Cs$_{2}$Th$_{3}$Te$_{6}$ in C2/m, monoclinic was studied in r²SCAN+rVV10, where its atomic volume equals 43 Å3/atom.